{"compound": "HfZrO4", "space_group": "Pc", "system": "Ta on Hf's site next to interstitial H, net spin 1 μB at charge -1 and 0 μB at charge -2, in a metastable form at charge -1", "method": "HSE06 hybrid DFT", "remark": "a lower electronic state was found; such barriers missed their lab check, and real ones can be far lower", "electron capture barrier Eb (classical, CCD, initial charge state q = -1) [eV]": 0.02, "Eb (Marcus), electron capture, q = -1 [eV]": 0.01}
{"compound": "aluminum nitride", "system": "Mo dopant on an Al site (MoAl), total magnetization (μB): 2 for q = +1, 1 for q = 0", "method": "DD-r²SCAN", "remark": "the spin is unsure; a lower electronic state was found; from an extrapolated curve; such barriers missed their lab check, and real ones can be far lower", "electron capture barrier Eb (classical, CCD, initial charge state q = +1) [eV]": 0.84}
{"compound": "α-quartz SiO2", "space_group": "P3221", "system": "C on Si's site next to a vacancy of O, net spin 0 μB at charge +2 and 1 μB at charge +1, in a metastable form at charge +2", "method": "HSE06 hybrid DFT", "remark": "one charge is never the lowest (negative U); the carrier changes its orbital on the way; one vibration describes it poorly; such barriers missed their lab check, and real ones can be far lower", "classical hole trapping barrier from configuration-coordinate potential energy curves, defect charge +1 before capture [eV]": 0.11, "Eb (Marcus), hole capture, q = +1 [eV]": 0.03}
{"compound": "carbon", "space_group": "Fd-3m, No. 227", "system": "pair made of a substitutional As dopant and an interstitial H atom (As_{C}–H_{i}), total magnetization (μB): 0 for q = +2, 1 for q = +1", "method": "HISS", "remark": "the pair isn't bound at some charges; from an extrapolated curve; such barriers missed their lab check, and real ones can be far lower", "electron capture barrier Eb (classical, CCD, initial charge state q = +2) [eV]": 0.49}
{"compound": "β-Ga2O3", "space_group": "C2/m", "system": "Os on Ga's site, on the Ga site with 6 O neighbours at a mean 2.00 Å, net spin 2 μB at charge +1 and 1 μB at charge 0", "method": "HSE06 hybrid DFT", "remark": "such barriers missed their lab check, and real ones can be far lower", "electron capture barrier Eb (classical, CCD, initial charge state q = +1) [eV]": 0.00, "Eb (Marcus), electron capture, q = +1 [eV]": 0.00}
{"compound": "4H-silicon carbide", "space_group": "P63mc, No. 186", "system": "pair made of a F dopant on a C site and a C monovacancy (FC–VC), on two quasi-cubic C lattice sites, total spin moment 0 μB in the +3 charge state and 1 μB in the +2 charge state, a metastable rather than ground state in the +3 charge state", "method": "r2SCAN meta-GGA", "remark": "from an extrapolated curve; such barriers missed their lab check, and real ones can be far lower", "electron capture barrier Eb (classical, CCD, initial charge state q = +3) [eV]": 1.13}
{"compound": "silicon", "system": "pair made of a substitutional Au dopant and an interstitial Li atom (Au_{Si}–Li_{i}), total magnetization (μB): 1 for q = -1, 0 for q = -2", "method": "r2SCAN meta-GGA", "remark": "one charge would lose its carrier to a band; from an extrapolated curve; such barriers missed their lab check, and real ones can be far lower", "electron capture barrier Eb (classical, CCD, initial charge state q = -1) [eV]": 0.18}
{"compound": "hafnon (hafnium orthosilicate)", "system": "Fe dopant on a Hf site (FeHf), total magnetization (μB): 5 for q = -1, 4 for q = -2", "method": "DD-r²SCAN", "remark": "such barriers missed their lab check, and real ones can be far lower", "electron capture barrier Eb (classical, CCD, initial charge state q = -1) [eV]": 2.15, "Eb (Marcus), electron capture, q = -1 [eV]": 1.99}